| Crystal | Case | Method | Remark | Result |
|---|---|---|---|---|
| H-passivated Si(111) (one H per top-layer Si) | recoil ejection of SiH from the surface, 1.15 nm² cell at 0 K, SiH group kicked as a whole at 50° from the outward normal and a random open azimuth, 3 Si-Si bonds to the surface, its Si 1.50 Å below the highest atom | PBEsol on r2SCAN geometries | the same calculation in r2SCAN missed its lab check on differences between elements' cohesive energies | ΔE for removal of neutral SiH to infinity (all atoms frozen) 6.85 eV |
| initially clean Al(110) with 26.7 F atoms added per nm² | recoil ejection of F from the surface, outward normal impulse on an outermost fluorine atom bound to the surface via 2 aluminum neighbors, 0.90 nm² simulation cell at 0 K | RPBE on r2SCAN geometries | the same calculation in r2SCAN missed its lab check on differences between elements' cohesive energies | unrelaxed binding energy of F (cost of removal as a neutral atom, all atoms fixed) 7.26 eV |
| α-cristobalite SiO2(101) with 4.9 single silanols per nm² after addition of 0.6 HCl per nm² | recoil ejection of H2O from the surface, kick to the intact H2O along the outward normal, no covalent anchoring, O sitting 0.34 Å lower than the highest atom, cell area 1.63 nm², 0 K | HSE06 on r2SCAN geometries | not checked against measurements | ΔE for removal of neutral H2O to infinity (all atoms frozen) 0.62 eV |
| Si0.5Ge0.5(100)-2×1:H (one per dimer atom) + O (13.1 per nm²) | recoil ejection of SiO2(OH)2 from the surface, kick along the outward normal to the group SiO2(OH)2 as a whole with ligands that it shared with its neighbours, which has 1 O-Ge and 1 O-Si bonds to the surface and whose Si lies 1.80 Å below the highest atom, 1.22 nm² cell at 0 K | PBEsol on r2SCAN geometries | not checked against measurements | ΔE for removal of neutral SiO2(OH)2 to infinity (all atoms frozen) 10.24 eV |
| bare bixbyite In2O3(111) | recoil ejection of In from the surface, velocity given to the In atom at 25° from the outward normal, random unshadowed azimuth, In-O bonds to the surface: 5, 0.87 Å beneath the highest atom, 1.78 nm² cell, T = 0 K | r²SCAN | not checked against measurements | unrelaxed binding energy of In (cost of removal as a neutral atom, all atoms fixed) 11.93 eV |
| reconstructed clean monoclinic HfO2(001) after replacing O with S at a density of 0.9 per nm² | recoil ejection of Hf from the surface, 0 K, 1.06 nm² cell, Hf kicked outward along the normal, 5 Hf-O and 1 Hf-S bonds to the surface, 0.88 Å below the topmost atom | HSE06 on r2SCAN geometries | not checked against measurements | unrelaxed binding energy of Hf (cost of removal as a neutral atom, all atoms fixed) 23.12 eV |
| initially clean Mo(100) with 15.2 N atoms added per nm² | recoil ejection of N from the surface, outward normal impulse on an outermost nitrogen atom bound to the surface via 3 molybdenum neighbors, 0.79 nm² simulation cell at 0 K | RPBE on r2SCAN geometries | the same calculation in r2SCAN missed its lab check on differences between elements' cohesive energies | unrelaxed binding energy of N (cost of removal as a neutral atom, all atoms fixed) 7.55 eV |
| OH-terminated a-Al2O3, reconstructed, with 5.4 Cl/nm² substituted for OH | recoil ejection of AlCl2 from the surface, T = 0 K, supercell area 1.11 nm², outward normal recoil of the whole AlCl2 species, with its Al atom 1.77 Å deeper than the topmost atom and 2 Al–O bonds to the surface | RPBE on r2SCAN geometries | not checked against measurements; a learned potential made the glass | ΔE for removal of neutral AlCl2 to infinity (all atoms frozen) 6.51 eV |
| Cu(100), with half a layer of Cl in fourfold hollows (c(2×2)) | recoil ejection of Cu from the surface, kick along the outward normal to Cu, 8 Cu-Cu and 2 Cu-Cl bonds to the surface, 1.66 Å below the highest atom, 1.01 nm² cell at 0 K | r²SCAN | this method missed its lab check on differences between elements' cohesive energies | unrelaxed binding energy of Cu (cost of removal as a neutral atom, all atoms fixed) 4.10 eV |
| p(2×2)-reconstructed Ge(100) slab (initially adsorbate-free, tilted dimers) with F added at a surface density of 15.6 nm⁻² | recoil ejection of F from the surface, topmost F, bonded to 1 surface Ge atom, initial velocity along the outward normal, 1.28 nm² supercell, T = 0 K | PBEsol on r2SCAN geometries | the same calculation in r2SCAN missed its lab check on differences between elements' cohesive energies | unrelaxed binding energy of F (cost of removal as a neutral atom, all atoms fixed) 5.28 eV |